DFT results

| Compound | System | Functional | Remark | Result |
|---|---|---|---|---|
| breaking of the Si-N bond by H<sub>2</sub>F<sub>3</sub>⁻(aq) in SiN_x modeled as the cluster Si(NH<sub>2</sub>)<sub>2</sub>(OH)-NH<sub>2</sub> | 3 added explicit waters, c(etchant) = 1 mol/L, along the associative path | ωB97M-V/C-PCM//B3LYP-D4 | this method missed its lab check; ωB97M-V's Si-N barriers are far below those from measured etch rates | Gibbs energy barrier at 25 °C (largest rise from the reactants or any minimum reached first, even off the path) 30.0 kJ/mol; log10 of the Eyring rate per bond in s⁻¹ (25 °C, 1 mol/L of etchant) 7.5 |
| aqueous-phase H<sub>3</sub>O⁺-promoted hydrolysis of the Si–O linkage in Si(OH)<sub>3</sub>-OH | microsolvated by 4 extra waters, 1 mol/L etchant, associative route, not the most favorable path found | ωB97M-V/C-PCM//B3LYP-D4 | this method missed its lab check; probably too high, as the hydronium must stay beside the bond | Gibbs energy barrier at 25 °C (largest rise from the reactants or any minimum reached first) 77.7 kJ/mol |
| Al-Sb hydrolysis step in acidic wet etching of AlSb (modeled by the AlCl2(H2O)-SbH2 cluster) with aqueous H3O⁺ | explicit solvation +3 H2O, 1 M etchant, an alternative to the best path found, hydrolysis mechanism | LC-ωPBE-D3(BJ)/SMD//B3LYP-D4 | this method missed its lab check; the metal has fewer neighbors than in many solids, so may react far more easily than its film; the metal may hold too few waters; ωB97M-V's barriers on metals are below measured ones | Gibbs energy barrier at 25 °C (largest rise from the reactants or any minimum reached first) 40.4 kJ/mol |
| Hf–O bond-breaking reaction between HF<sub>2</sub>⁻ and HfF<sub>3</sub>-OSi(OH)<sub>3</sub> (hafnium silicate in the cluster approximation) under aqueous conditions | extra explicit H2O: 3, etchant: 1 mol/L, path: alternative to lowest found, mechanism: metal binds incoming group first | ωB97M-V/SMD//B3LYP-D4 | this method missed its lab check; the metal has fewer neighbors than in many solids, so may react far more easily than its film; the metal may hold too few waters; ωB97M-V's barriers on metals are below measured ones; forms with a further bridge, which can be much lower, were left out | Gibbs energy barrier at 25 °C (largest rise from the reactants or any minimum reached first) 38.1 kJ/mol |
| oxidation of the Ge–Sn bond in the GeSn cluster model GeF<sub>3</sub>-SnH<sub>3</sub> by H<sub>2</sub>O<sub>2</sub> in aqueous solution | alternative path (not the lowest found) via multi-step oxidation, 3 extra explicit waters, 1 M etchant | r2SCAN-D4/SMD//B3LYP-D4 | this method missed its lab check; rough, as a constrained structure stands in for a saddle | Gibbs energy barrier at 25 °C (largest rise from the reactants or any minimum reached first) 43.4 kJ/mol |
| Zr–O bond-breaking reaction of the ZrO<sub>2</sub> model cluster Zr(OH)<sub>3</sub>-OZr(OH)<sub>3</sub> with HO<sub>2</sub>⁻ (O–O bond retained) in water | 3 further explicit waters, etchant at 1 mol/L, a second alternative to the lowest path found, a path on which the metal first binds the new group | ωB97M-V/SMD//B3LYP-D4 | this method missed its lab check; the metal has fewer neighbors than in many solids, so may react far more easily than its film; the metal may hold too few waters; ωB97M-V's barriers on metals are below measured ones; forms with a further bridge, which can be much lower, were left out | Gibbs energy barrier at 25 °C (largest rise from the reactants or any minimum reached first) 42.8 kJ/mol |
| oxidation of the Ge–Si bond in the SiGe cluster model GeH(GeH<sub>3</sub>)(SiH<sub>3</sub>)-SiH<sub>3</sub> by H<sub>2</sub>O<sub>2</sub> in aqueous solution | alternative path (not the lowest found) via multi-step oxidation, 3 extra explicit waters, 1 M etchant | r2SCAN-D4/SMD//B3LYP-D4 | this method missed its lab check; ωB97M-V's barriers for Ge and SiGe are far above those from measured etch rates | Gibbs energy barrier at 25 °C (largest rise from the reactants or any minimum reached first) 88.4 kJ/mol |
| the aqueous oxidation of the Si-Si bond of SiF3-SiH2SiH3 (a cluster model of silicon) by HO2⁻ | 3 further explicit waters, etchant at 1 mol/L, an alternative to the lowest path found, multistep oxidation | ωB97M-V/C-PCM//B3LYP-D4 | this method missed its lab check; rough, as a constrained structure stands in for a saddle | Gibbs energy barrier at 25 °C (largest rise from the reactants or any minimum reached first) 44.2 kJ/mol |
| aqueous Si-C bond scission in Si(OH)<sub>2</sub>F-CH<sub>3</sub> (low-k OSG cluster model) by 2 HF | associative alternative to the most favorable pathway found, 1 M etchant as a preformed complex, 3 added explicit waters | ωB97M-V/C-PCM//B3LYP-D4 | this method missed its lab check | Gibbs energy barrier at 25 °C (largest rise from the reactants or any minimum reached first) 158.9 kJ/mol |
| aqueous cleavage of the Si-O bond of Si(OH)3-OPO(OH)2 (a cluster model of phosphosilicate glass) by F⁻ with NH4⁺ | reactants plus 3 explicit H2O, preformed etchant complex conc. 1 M, associative mechanism | LC-ωPBE-D3(BJ)/SMD//B3LYP-D4 | this method missed its lab check | Gibbs energy barrier at 25 °C (largest rise from the reactants or any minimum reached first) 35.9 kJ/mol; log10 of the Eyring rate per bond in s⁻¹ (25 °C, 1 mol/L of preassociated etchant) 6.5 |
| the aqueous cleavage of the Ge-O bond of Ge(OH)-OGeOH (a cluster model of GeO) by HF with H3O⁺ | 3 further explicit waters, etchant at 1 mol/L, its parts already together, an alternative to the lowest path found, associative path | PBE0-D3(BJ)/SMD//B3LYP-D4 | this method missed its lab check; rough, as a constrained structure stands in for a saddle | Gibbs energy barrier at 25 °C (largest rise from the reactants or any minimum reached first) 30.8 kJ/mol |
| the aqueous oxidation of the Si-H bond of SiH(CH3)2-H (a cluster model of hydrogen-rich SiC or SiCO) by HO2⁻ | 3 further explicit waters, etchant at 1 mol/L, one-step oxidation | LC-ωPBE-D3(BJ)/SMD//B3LYP-D4 | this method missed its lab check | Gibbs energy barrier at 25 °C (largest rise from the reactants or any minimum reached first) 112.5 kJ/mol; log10 of the Eyring rate per bond in s⁻¹ (25 °C, 1 mol/L of etchant) -6.9 |
| oxidation of the Ge–Si bond in the SiGe cluster model GeH<sub>2</sub>(SiH<sub>3</sub>)-SiH<sub>3</sub> by H<sub>2</sub>O<sub>2</sub> in aqueous solution | stepwise oxidative pathway, 1 M etchant, 6 added explicit waters | r2SCAN-D4/SMD//B3LYP-D4 | this method missed its lab check; a lower path may exist; ωB97M-V's barriers for Ge and SiGe are far above those from measured etch rates | Gibbs energy barrier at 25 °C (largest rise from the reactants or any minimum reached first) 103.8 kJ/mol; log10 of the Eyring rate per bond in s⁻¹ (25 °C, 1 mol/L of etchant) -5.4 |
| breaking of the Ge-O bond in a cluster model of GeO<sub>2</sub>, Ge(OH)<sub>3</sub>-OGe(OH)<sub>3</sub>, on reaction with H<sub>3</sub>PO<sub>4</sub> in the aqueous phase | microsolvated by 6 extra waters, 1 mol/L etchant, associative route, not the most favorable path found | ωB97M-V/SMD//B3LYP-D4 | this method missed its lab check; rough, as a constrained structure stands in for a saddle | Gibbs energy barrier at 25 °C (largest rise from the reactants or any minimum reached first) 49.6 kJ/mol |
| the aqueous cleavage of the Si-Ge bond of Si(GeH3)(OH)2-GeH3 (a cluster model of SiGe) by OH⁻ | 6 further explicit waters, etchant at 1 mol/L, associative path | LC-ωPBE-D3(BJ)/SMD//B3LYP-D4 | this method missed its lab check; ωB97M-V's barriers for Ge and SiGe are far above those from measured etch rates | Gibbs energy barrier at 25 °C (largest rise from the reactants or any minimum reached first) 56.6 kJ/mol; log10 of the Eyring rate per bond in s⁻¹ (25 °C, 1 mol/L of etchant) 2.9 |
| rupture of the Zr–O linkage of ZrF<sub>3</sub>–OSi(OH)<sub>3</sub> (a molecular model of zirconium silicate) on reaction with HCl in water | 3 more waters included explicitly, 1 mol dm⁻³ etchant with its components already associated, metal first takes up the new ligand | ωB97M-V/SMD//B3LYP-D4 | this method missed its lab check; the metal has fewer neighbors than in many solids, so may react far more easily than its film; the metal may hold too few waters; ωB97M-V's barriers on metals are below measured ones; forms with a further bridge, which can be much lower, were left out | Gibbs energy barrier at 25 °C (largest rise from the reactants or any minimum reached first) 39.1 kJ/mol; log10 of the Eyring rate per bond in s⁻¹ (25 °C, 1 mol/L of preassociated etchant) 6.0 |
| aqueous-phase scission of the germanium–silicon bond in Ge(SiH<sub>3</sub>)(OH)F-SiH<sub>3</sub> (a molecular model for SiGe) by the HF<sub>2</sub>⁻ ion | 3 added explicit waters, c(etchant) = 1 mol/L, along the associative path | LC-ωPBE-D3(BJ)/SMD//B3LYP-D4 | this method missed its lab check; ωB97M-V's barriers for Ge and SiGe are far above those from measured etch rates | Gibbs energy barrier at 25 °C (largest rise from the reactants or any minimum reached first) 157.6 kJ/mol; log10 of the Eyring rate per bond in s⁻¹ (25 °C, 1 mol/L of etchant) -14.8 |
| aqueous-phase scission of the indium–nitrogen bond in In(OH)F(H<sub>2</sub>O)-NHIn(OH)<sub>2</sub>(H<sub>2</sub>O) (a molecular model for InN) by the OH⁻ ion | microsolvated by 3 additional H2O, c(etchant) = 1 mol/L, bond hydrolysis | r2SCAN-D4/SMD//B3LYP-D4 | this method missed its lab check; the metal has fewer neighbors than in many solids, so may react far more easily than its film; the metal may hold too few waters; ωB97M-V's barriers on metals are below measured ones; forms with a further bridge, which can be much lower, were left out | Gibbs energy barrier at 25 °C (largest rise from the reactants or any minimum reached first) 65.4 kJ/mol; log10 of the Eyring rate per bond in s⁻¹ (25 °C, 1 mol/L of etchant) 1.3 |
| breaking of the Mo-O bond in a cluster model of MoO<sub>3</sub>, MoO<sub>2</sub>(OH)-OMoO<sub>2</sub>OH, on reaction with H<sub>3</sub>PO<sub>4</sub> in the aqueous phase | extra explicit H2O: 4, etchant: 1 mol/L, path: alternative to lowest found, mechanism: metal binds incoming group first | ωB97M-V/C-PCM//B3LYP-D4 | this method missed its lab check; the metal has fewer neighbors than in many solids, so may react far more easily than its film; the metal may hold too few waters; ωB97M-V's barriers on metals are below measured ones; forms with a further bridge, which can be much lower, were left out | Gibbs energy barrier at 25 °C (largest rise from the reactants or any minimum reached first) 61.5 kJ/mol |
| the aqueous cleavage of the Si-Si bond of Si(OH)3-SiH2PH2 (a cluster model of phosphorus-doped silicon) by water | 3 further explicit waters, in pure water, an alternative to the lowest path found, associative path | ωB97M-V/SMD//B3LYP-D4 | this method missed its lab check | Gibbs energy barrier at 25 °C (largest rise from the reactants or any minimum reached first) 102.1 kJ/mol |
| aqueous-phase scission of the molybdenum–oxygen bond in MoO<sub>2</sub>(OH)-OMoO<sub>2</sub>OH (a molecular model for MoO<sub>3</sub>) by the HF<sub>2</sub>⁻ ion | no extra explicit waters, [etchant] = 1 mol/L, route where the incoming group first coordinates the metal | ωB97M-V/C-PCM//B3LYP-D4 | this method missed its lab check; another path, with a much lower barrier, may be taken instead; the metal has fewer neighbors than in many solids, so may react far more easily than its film; the metal may hold too few waters; with so few waters the barrier may be far off; ωB97M-V's barriers on metals are below measured ones; forms with a further bridge, which can be much lower, were left out | Gibbs energy barrier at 25 °C (largest rise from the reactants or any minimum reached first) 2.8 kJ/mol; log10 of the Eyring rate per bond in s⁻¹ (25 °C, 1 mol/L of etchant) 12.3 |
| oxidation of the Si–Ge bond in the SiGe cluster model Si(GeH<sub>3</sub>)(OH)F-GeH<sub>3</sub> by H<sub>2</sub>O<sub>2</sub> in aqueous solution | stepwise oxidative pathway, 1 M etchant, 3 added explicit waters | r2SCAN-D4/SMD//B3LYP-D4 | this method missed its lab check; ωB97M-V's barriers for Ge and SiGe are far above those from measured etch rates | Gibbs energy barrier at 25 °C (largest rise from the reactants or any minimum reached first) 37.7 kJ/mol; log10 of the Eyring rate per bond in s⁻¹ (25 °C, 1 mol/L of etchant) 6.2 |
| Ge-Si bond oxidation in an aqueous medium with ClO⁻ as the oxidant (SiGe represented by a GeH(SiH<sub>3</sub>)(OH)-SiH<sub>3</sub> cluster) | stepwise oxidative pathway, 1 M etchant, 3 added explicit waters | LC-ωPBE-D3(BJ)/SMD//B3LYP-D4 | this method missed its lab check; only the oxidant's O transfer was searched, and its Cl transfer may be much faster; ωB97M-V's barriers for Ge and SiGe are far above those from measured etch rates | Gibbs energy barrier at 25 °C (largest rise from the reactants or any minimum reached first) 66.3 kJ/mol; log10 of the Eyring rate per bond in s⁻¹ (25 °C, 1 mol/L of etchant) 1.2 |
| the aqueous cleavage of the Si-O bond of Si(OH)3-OPO(OH)2 (a cluster model of phosphosilicate glass) by HO2⁻ (keeping its O-O bond) | 3 further explicit waters, etchant at 1 mol/L, associative path | LC-ωPBE-D3(BJ)/SMD//B3LYP-D4 | this method missed its lab check | Gibbs energy barrier at 25 °C (largest rise from the reactants or any minimum reached first) 61.0 kJ/mol; log10 of the Eyring rate per bond in s⁻¹ (25 °C, 1 mol/L of etchant) 2.1 |
| aqueous cleavage of the Si-C bond of Si(OH)-CH2 at a corner of the cage Si4(CH2)6, whose other corners bear H (a cluster model of SiC) by water | alt. to lowest path found, associative mechanism, pure H₂O, 3 additional explicit H₂O | ωB97M-V/SMD//B3LYP-D4 | this method missed its lab check | Gibbs energy barrier at 25 °C (largest rise from the reactants or any minimum reached first) 212.9 kJ/mol |
| the aqueous cleavage of the Ge-O bond of GeH(SiH3)2-OH (a cluster model of SiGe) by water | 3 further explicit waters, in pure water, associative path | r2SCAN-D4/SMD//B3LYP-D4 | this method missed its lab check | Gibbs energy barrier at 25 °C (largest rise from the reactants or any minimum reached first) 93.3 kJ/mol; log10 of the Eyring rate per bond in s⁻¹ (25 °C, in pure water) -3.6 |
| cleavage of the Si(OH)<sub>2</sub>-O Si-O bond in ring Si(OH)<sub>2</sub>O(SiH<sub>2</sub>O) (strained-SiO<sub>2</sub> cluster model) by H<sub>3</sub>PO<sub>4</sub> in the presence of H<sub>3</sub>O⁺, in water | reactants plus 3 explicit H2O, preformed etchant complex conc. 1 M, associative mechanism | ωB97M-V/C-PCM//B3LYP-D4 | this method missed its lab check | Gibbs energy barrier at 25 °C (largest rise from the reactants or any minimum reached first) 34.5 kJ/mol; log10 of the Eyring rate per bond in s⁻¹ (25 °C, 1 mol/L of preassociated etchant) 6.7 |
| Ge–Ge bond-breaking reaction of N(CH<sub>3</sub>)<sub>4</sub>⁺/OH⁻ with Ge(OH)<sub>3</sub>-GeH<sub>3</sub>, a cluster model for germanium, in water | reactants plus 3 explicit H2O, preformed etchant complex conc. 1 M, associative mechanism | ωB97M-V/SMD//B3LYP-D4 | this method missed its lab check; ωB97M-V's barriers for Ge and SiGe are far above those from measured etch rates | Gibbs energy barrier at 25 °C (largest rise from the reactants or any minimum reached first) 69.2 kJ/mol; log10 of the Eyring rate per bond in s⁻¹ (25 °C, 1 mol/L of preassociated etchant) 0.7 |
| Si–O bond cleavage in the low-k organosilicate cluster model Si(CH<sub>3</sub>)<sub>2</sub>(OH)–OSi(OH)<sub>3</sub> by HF with HCl in aqueous solution | associative alternative to the most favorable pathway found, 1 M etchant as a preformed complex, 3 added explicit waters | ωB97M-V/SMD//B3LYP-D4 | this method missed its lab check | Gibbs energy barrier at 25 °C (largest rise from the reactants or any minimum reached first) 67.4 kJ/mol |
| aqueous cleavage of the Si-O bond of Si(OH)3-OB(OH)3⁻ (a cluster model of borosilicate glass) by F⁻ with NH4⁺ | reactants plus 3 explicit H2O, preformed etchant complex conc. 1 M, associative mechanism | ωB97M-V/C-PCM//B3LYP-D4 | this method missed its lab check | Gibbs energy barrier at 25 °C (largest rise from the reactants or any minimum reached first) 48.9 kJ/mol; log10 of the Eyring rate per bond in s⁻¹ (25 °C, 1 mol/L of preassociated etchant) 4.2 |
| aqueous-phase scission of the silicon–oxygen bond in SiF<sub>3</sub>-OSi(OH)<sub>3</sub> (a molecular model for SiO<sub>2</sub>) by the HF<sub>2</sub>⁻ ion | microsolvated by 6 extra waters, 1 mol/L etchant, associative route, not the most favorable path found | ωB97M-V/SMD//B3LYP-D4 | this method missed its lab check; rough, as a constrained structure stands in for a saddle | Gibbs energy barrier at 25 °C (largest rise from the reactants or any minimum reached first) 33.1 kJ/mol |
| In(NH<sub>2</sub>)<sub>2</sub>(NH<sub>3</sub>)–NHIn(NH<sub>2</sub>)<sub>2</sub>(NH<sub>3</sub>) + H<sub>3</sub>O⁺(aq) (In–N acid hydrolysis, InN cluster model) | microsolvated by 3 additional H2O, c(etchant) = 1 mol/L, bond hydrolysis | ωB97M-V/SMD//B3LYP-D4 | this method missed its lab check; the metal has fewer neighbors than in many solids, so may react far more easily than its film; the metal may hold too few waters; ωB97M-V's barriers on metals are below measured ones; forms with a further bridge, which can be much lower, were left out | Gibbs energy barrier at 25 °C (largest rise from the reactants or any minimum reached first) 77.9 kJ/mol; log10 of the Eyring rate per bond in s⁻¹ (25 °C, 1 mol/L of etchant) -0.9 |